Computed values

With ωB97M-V/SMD//B3LYP-D4 with 12 explicit outer waters and a learned potential's vibrations, we obtain for the aqueous conversion of [NbO(O2)(OH)2(H2O)2]⁻ (pentagonal bipyramidal, singlet, ligand bound by 2 O) to [NbO(O2)(OH)2]⁻ (trigonal bipyramidal, singlet, ligand bound by 2 O) (balanced by liquid water; ligand, in any protonation state: peroxide) (remark: not checked against measurements; unsure by about 10 kJ/mol) a Gibbs energy change under standard-state conditions at 25 °C of 8.0 kJ mol⁻¹.

Calculations on the aqueous conversion of [Cu(C3H6NO3)(H2O)4]⁺ (octahedral, doublet, ligand bound by 1 amine N and 1 carboxyl O, protonated at alcohol O) to [Cu(C3H6NO3)(H2O)2]⁺ (square pyramidal, doublet, ligand bound by 1 alcohol OH, 1 amine N and 1 carboxyl O, protonated at coordinated alcohol O) (balanced by liquid water; ligand, in any protonation state: L-serinate) with ωB97M-V/SMD//B3LYP-D4 with no outer waters (remark: not checked against measurements) yield a Gibbs energy change under standard-state conditions at 25 °C of 4.0 kJ mol⁻¹.

With ωB97M-V/SMD//B3LYP-D4 with no outer waters, we obtain for the aqueous conversion of [Cu(NH3)2(OH)(H2O)2]⁺ (square pyramidal, doublet) to [Cu(NH3)2(OH)(H2O)]⁺ (square planar, doublet) (balanced by liquid water) (remark: not checked against measurements) a Gibbs energy change under standard-state conditions at 25 °C of -1.2 kJ mol⁻¹.

Calculations on the aqueous conversion of [NbOF3(H2O)2] (octahedral, singlet) to [NbOF3(H2O)3] (pentagonal bipyramidal, singlet) (water in the balanced reaction taken as liquid) with ωB97M-V/SMD//B3LYP-D4 with 12 explicit outer waters and a learned potential's vibrations (remark: not checked against measurements; unsure by about 10 kJ/mol) yield a Gibbs energy change under standard-state conditions at 25 °C of 23.0 kJ mol⁻¹.

With ωB97M-V/SMD//B3LYP-D4 with no outer waters, we obtain for the aqueous conversion of [Au(C2H5NO2)(OH)(H2O)2]²⁺ (square planar, singlet, ligand bound by 1 amine N, protonated at carboxyl O) to [Au(C2H4NO2)(H2O)2]²⁺ (square planar, singlet, ligand bound by 1 amine N and 1 carboxyl O) (balanced by liquid water; ligand, in any protonation state: glycinate) (remark: not checked against measurements) a Gibbs energy change under standard-state conditions at 25 °C of -11.6 kJ mol⁻¹.

With ωB97M-V/SMD//B3LYP-D4 with no outer waters, we obtain for the aqueous conversion of [Zr(C2H4NO2)(OH)3(H2O)] (distorted octahedral, singlet, ligand bound by 1 O on N and 1 carbonyl O, protonated at amide N) to [Zr(C2H4NO2)(OH)3] (trigonal bipyramidal, singlet, ligand bound by 1 O on N and 1 carbonyl O, protonated at amide N) (balanced by liquid water; ligand, in any protonation state: acetohydroxamate) (remark: not checked against measurements) a Gibbs energy change under standard-state conditions at 25 °C of 15.9 kJ mol⁻¹.

Calculations on the aqueous conversion of [Cu(C2O4)(H2O)4] (octahedral, doublet, ligand bound by 2 carboxyl O) to [Cu(C2O4)(H2O)3] (square pyramidal, doublet, ligand bound by 2 carboxyl O) (balanced by liquid water; ligand, in any protonation state: oxalate) with ωB97M-V/SMD//B3LYP-D4 with 12 explicit outer waters and a learned potential's vibrations (remark: not checked against measurements; unsure by about 10 kJ/mol) yield a Gibbs energy change under standard-state conditions at 25 °C of 3.0 kJ mol⁻¹.

Calculations on the aqueous conversion of [Hf(C6H5O7)(OH)(H2O)3] (capped trigonal prismatic, singlet, ligand bound by 1 alcohol O and 2 carboxyl O, protonated at carboxyl O) to [Hf(C6H6O7)(OH)2(H2O)2] (pentagonal bipyramidal, singlet, ligand bound by 1 alcohol OH and 2 carboxyl O, protonated at carboxyl O and coordinated alcohol O) (balanced by liquid water; ligand, in any protonation state: citrate) with ωB97M-V/SMD//B3LYP-D4 with 12 explicit outer waters and a learned potential's vibrations (remark: not checked against measurements; unsure by about 10 kJ/mol) yield a Gibbs energy change under standard-state conditions at 25 °C of 38.0 kJ mol⁻¹.

Calculations on the aqueous conversion of [Zn(NH3)2(H2O)4]²⁺ (octahedral, singlet) to [Zn(NH3)2(H2O)3]²⁺ (trigonal bipyramidal, singlet) (water in the balanced reaction taken as liquid) with r2SCAN-D4/SMD//B3LYP-D4 with no outer waters (remark: not checked against measurements) yield a Gibbs energy change under standard-state conditions at 25 °C of -5.0 kJ mol⁻¹.

Calculations on the aqueous conversion of [Ba(C2H6O7P2)(H2O)6] (distorted capped square antiprismatic, singlet, ligand bound by 1 alcohol OH and 2 phosphoryl O, protonated at coordinated alcohol O and phosphoryl O ×2) to [Ba(C2H6O7P2)(H2O)7] (capped square antiprismatic, singlet, ligand bound by 2 phosphoryl O, protonated at alcohol O and phosphoryl O ×2) (balanced by liquid water; ligand, in any protonation state: 1-hydroxyethane-1,1-diphosphonate) with r2SCAN-D4/SMD//B3LYP-D4 with no outer waters (remark: not checked against measurements) yield a Gibbs energy change under standard-state conditions at 25 °C of 15.1 kJ mol⁻¹.

Calculations on the aqueous conversion of [Hf(H2NSO3)(OH)3(H2O)2] (distorted octahedral, singlet, ligand bound by 1 sulfuryl O) to [Hf(H2NSO3)(OH)3(H2O)3] (pentagonal bipyramidal, singlet, ligand bound by 1 sulfuryl O) (balanced by liquid water; ligand, in any protonation state: sulfamate) with ωB97M-V/SMD//B3LYP-D4 with no outer waters (remark: not checked against measurements) yield a Gibbs energy change under standard-state conditions at 25 °C of 28.9 kJ mol⁻¹.

With ωB97M-V/SMD//B3LYP-D4 with 12 explicit outer waters and a learned potential's vibrations, we obtain for the aqueous conversion of [Bi(NH2OH)(H2O)7]³⁺ (dodecahedral, singlet, ligand bound by 1 O on N, protonated at amine N) to [Bi(NH2OH)(H2O)6]³⁺ (capped trigonal prismatic, singlet, ligand bound by 1 O on N, protonated at amine N) (balanced by liquid water; ligand, in any protonation state: hydroxylamine) (remark: not checked against measurements; unsure by about 10 kJ/mol) a Gibbs energy change under standard-state conditions at 25 °C of 17.0 kJ mol⁻¹.

Calculations on the aqueous conversion of [WO2F2(OH)(H2O)]⁻ (distorted octahedral, singlet) to [WO2F2(OH)]⁻ (trigonal bipyramidal, singlet) (water in the balanced reaction taken as liquid) with ωB97M-V/SMD//B3LYP-D4 with no outer waters (remark: not checked against measurements) yield a Gibbs energy change under standard-state conditions at 25 °C of 4.6 kJ mol⁻¹.

Calculations on the aqueous conversion of [Sn(NH3)2(OH)(H2O)]⁺ (distorted seesaw, singlet) to [Sn(NH3)2(OH)]⁺ (trigonal pyramidal, singlet) (water in the balanced reaction taken as liquid) with r2SCAN-D4/SMD//B3LYP-D4 with no outer waters (remark: not checked against measurements) yield a Gibbs energy change under standard-state conditions at 25 °C of -6.6 kJ mol⁻¹.

Calculations on the aqueous conversion of [Hf(C2H5NO2)(OH)4(H2O)] (distorted octahedral, singlet, ligand bound by 1 carboxyl O, protonated at amine N) to [Hf(C2H4NO2)(OH)3(H2O)] (octahedral, singlet, ligand bound by 1 amine N and 1 carboxyl O) (balanced by liquid water; ligand, in any protonation state: glycinate) with r2SCAN-D4/SMD//B3LYP-D4 with no outer waters (remark: not checked against measurements) yield a Gibbs energy change under standard-state conditions at 25 °C of -11.6 kJ mol⁻¹.

With ωB97M-V/SMD//B3LYP-D4 with 12 explicit outer waters and a learned potential's vibrations, we obtain for the aqueous conversion of [Hf(C5H7O2)(OH)3(H2O)] (octahedral, singlet, ligand bound by 2 carbonyl O) to [Hf(C5H7O2)(OH)3(H2O)2] (capped octahedral, singlet, ligand bound by 2 carbonyl O) (balanced by liquid water; ligand, in any protonation state: acetylacetonate) (remark: not checked against measurements; unsure by about 10 kJ/mol) a Gibbs energy change under standard-state conditions at 25 °C of 10.0 kJ mol⁻¹.

With ωB97M-V/SMD//B3LYP-D4 with 12 explicit outer waters and a learned potential's vibrations, we obtain for the aqueous conversion of [MoOF2(OH)2]⁻ (trigonal bipyramidal, doublet) to [MoOF2(OH)2(H2O)]⁻ (octahedral, doublet) (water in the balanced reaction taken as liquid) (remark: not checked against measurements; unsure by about 10 kJ/mol) a Gibbs energy change under standard-state conditions at 25 °C of 1.0 kJ mol⁻¹.

Calculations on the aqueous conversion of [Ni(C2H6O7P2)(H2O)4] (octahedral, triplet, ligand bound by 2 phosphoryl O, protonated at alcohol O and phosphoryl O ×2) to [Ni(C2H6O7P2)(H2O)5] (octahedral, triplet, ligand bound by 1 phosphoryl O, protonated at alcohol O and phosphoryl O ×2) (balanced by liquid water; ligand, in any protonation state: 1-hydroxyethane-1,1-diphosphonate) with r2SCAN-D4/SMD//B3LYP-D4 with no outer waters (remark: not checked against measurements) yield a Gibbs energy change under standard-state conditions at 25 °C of 20.1 kJ mol⁻¹.

With PBE0-D3(BJ)/SMD//B3LYP-D4 with no outer waters, we obtain for the aqueous conversion of [HfF(H2O)7]³⁺ (dodecahedral, singlet) to [HfF(H2O)8]³⁺ (tricapped trigonal prismatic, singlet) (water in the balanced reaction taken as liquid) (remark: not checked against measurements) a Gibbs energy change under standard-state conditions at 25 °C of 30.1 kJ mol⁻¹.

Calculations on the aqueous conversion of [Ga(NH3)(OH)(H2O)4]²⁺ (octahedral, singlet) to [Ga(NH3)(OH)(H2O)3]²⁺ (trigonal bipyramidal, singlet) (water in the balanced reaction taken as liquid) with ωB97M-V/SMD//B3LYP-D4 with no outer waters (remark: not checked against measurements) yield a Gibbs energy change under standard-state conditions at 25 °C of 13.5 kJ mol⁻¹.

With PBE0-D3(BJ)/SMD//B3LYP-D4 with no outer waters, we obtain for the aqueous conversion of [Sc(HO2)2(H2O)4]⁺ (distorted dodecahedral, singlet, ligand bound by 2 O and 2 OH, protonated at coordinated O ×2) to [Sc(HO2)2(H2O)3]⁺ (pentagonal bipyramidal, singlet, ligand bound by 2 O and 2 OH, protonated at coordinated O ×2) (balanced by liquid water; ligand, in any protonation state: peroxide) (remark: not checked against measurements) a Gibbs energy change under standard-state conditions at 25 °C of 1.1 kJ mol⁻¹.

Calculations on the aqueous conversion of [Cu(C5H7NO4)(H2O)]⁻ (T-shaped, singlet, ligand bound by 1 amine N and 1 carboxyl O) to [Cu(C5H7NO4)(H2O)2]⁻ (T-shaped, singlet, ligand bound by 1 amine N) (balanced by liquid water; ligand, in any protonation state: L-glutamate) with ωB97M-V/SMD//B3LYP-D4 with 12 explicit outer waters and a learned potential's vibrations (remark: not checked against measurements; unsure by about 10 kJ/mol) yield a Gibbs energy change under standard-state conditions at 25 °C of 11.0 kJ mol⁻¹.

With ωB97M-V/SMD//B3LYP-D4 with no outer waters, we obtain for the aqueous conversion of [Ni(NH3)4(H2O)2]²⁺ (octahedral, triplet) to [Ni(NH3)4(H2O)]²⁺ (square pyramidal, triplet) (water in the balanced reaction taken as liquid) (remark: not checked against measurements) a Gibbs energy change under standard-state conditions at 25 °C of 16.4 kJ mol⁻¹.

Calculations on the aqueous conversion of [Hg(NO3)(H2O)5]⁺ (octahedral, singlet, ligand bound by 1 O) to [Hg(NO3)(H2O)3]⁺ (trigonal bipyramidal, singlet, ligand bound by 2 O) (balanced by liquid water; ligand, in any protonation state: nitrate) with ωB97M-V/SMD//B3LYP-D4 with no outer waters (remark: not checked against measurements) yield a Gibbs energy change under standard-state conditions at 25 °C of -0.3 kJ mol⁻¹.

With PBE0-D3(BJ)/SMD//B3LYP-D4 with no outer waters, we obtain for the aqueous conversion of [Co(C2H6O7P2)(H2O)4]⁺ (octahedral, singlet, ligand bound by 2 phosphoryl O, protonated at alcohol O and phosphoryl O ×2) to [Co(C2H6O7P2)(H2O)5]⁺ (octahedral, singlet, ligand bound by 1 phosphoryl O, protonated at alcohol O and phosphoryl O ×2) (balanced by liquid water; ligand, in any protonation state: 1-hydroxyethane-1,1-diphosphonate) (remark: not checked against measurements) a Gibbs energy change under standard-state conditions at 25 °C of 28.3 kJ mol⁻¹.

With ωB97M-V/SMD//B3LYP-D4 with 12 explicit outer waters and a learned potential's vibrations, we obtain for the aqueous conversion of [Zn(C2H3O2)(OH)(H2O)3] (trigonal bipyramidal, singlet, ligand bound by 1 carboxyl O) to [Zn(C2H3O2)(OH)(H2O)4] (octahedral, singlet, ligand bound by 1 carboxyl O) (balanced by liquid water; ligand, in any protonation state: acetate) (remark: not checked against measurements; unsure by about 10 kJ/mol) a Gibbs energy change under standard-state conditions at 25 °C of 8.0 kJ mol⁻¹.

Calculations on the aqueous conversion of [WO2(H2PO4)(OH)(H2O)2] (distorted octahedral, singlet, ligand bound by 1 phosphoryl O, protonated at phosphoryl O ×2) to [WO2(H3PO4)(OH)2(H2O)] (octahedral, singlet, ligand bound by 1 phosphoryl O, protonated at phosphoryl O ×3) (balanced by liquid water; ligand, in any protonation state: phosphate) with r2SCAN-D4/SMD//B3LYP-D4 with no outer waters (remark: not checked against measurements) yield a Gibbs energy change under standard-state conditions at 25 °C of 3.9 kJ mol⁻¹.

With LC-ωPBE-D3(BJ)/SMD//B3LYP-D4 with no outer waters, we obtain for the aqueous conversion of [Cu(C3H5O3)(H2O)4]⁺ (octahedral, doublet, ligand bound by 1 alcohol OH and 1 carboxyl O, protonated at coordinated alcohol O) to [Cu(C3H5O3)(H2O)2]⁺ (square planar, doublet, ligand bound by 1 alcohol OH and 1 carboxyl O, protonated at coordinated alcohol O) (balanced by liquid water; ligand, in any protonation state: L-lactate) (remark: not checked against measurements) a Gibbs energy change under standard-state conditions at 25 °C of -1.6 kJ mol⁻¹.

With PBE0-D3(BJ)/SMD//B3LYP-D4 with no outer waters, we obtain for the aqueous conversion of [Ga(HO2)3(H2O)2] (trigonal bipyramidal, singlet, ligand bound by 3 O, protonated at O ×3) to [Ga(HO2)3(H2O)3] (octahedral, singlet, ligand bound by 3 O, protonated at O ×3) (balanced by liquid water; ligand, in any protonation state: peroxide) (remark: not checked against measurements) a Gibbs energy change under standard-state conditions at 25 °C of 18.8 kJ mol⁻¹.

Calculations on the aqueous conversion of [Ce(C2O4)(H2O)6]⁺ (dodecahedral, doublet, ligand bound by 2 carboxyl O) to [Ce(C2O4)(H2O)7]⁺ (capped square antiprismatic, doublet, ligand bound by 2 carboxyl O) (balanced by liquid water; ligand, in any protonation state: oxalate) with r2SCAN-D4/SMD//B3LYP-D4 with no outer waters (remark: not checked against measurements; Ce's f orbital was held fixed, which can move it by several kJ/mol) yield a Gibbs energy change under standard-state conditions at 25 °C of -3.6 kJ mol⁻¹.

Calculations on the aqueous conversion of [Pb(HPO4)(H2O)3] (distorted pyramidal, with the ion at the apex, singlet, ligand bound by 1 phosphoryl O, protonated at phosphoryl O) to [Pb(HPO4)(H2O)4] (square pyramidal, singlet, ligand bound by 1 phosphoryl O, protonated at phosphoryl O) (balanced by liquid water; ligand, in any protonation state: phosphate) with r2SCAN-D4/SMD//B3LYP-D4 with no outer waters (remark: not checked against measurements) yield a Gibbs energy change under standard-state conditions at 25 °C of 9.4 kJ mol⁻¹.

With ωB97M-V/SMD//B3LYP-D4 with no outer waters, we obtain for the aqueous conversion of [Pb(C2H2N3)(H2O)3]⁺ (distorted seesaw, singlet, ligand bound by 1 ring N) to [Pb(C2H2N3)(H2O)4]⁺ (square pyramidal, singlet, ligand bound by 1 ring N) (balanced by liquid water; ligand, in any protonation state: 1,2,4-triazole) (remark: not checked against measurements) a Gibbs energy change under standard-state conditions at 25 °C of 4.7 kJ mol⁻¹.